We ran HSE on Ge_Ta in potassium tantalate in C2/m (1 out of 6) and found that its substitutional energy is 7.00 eV.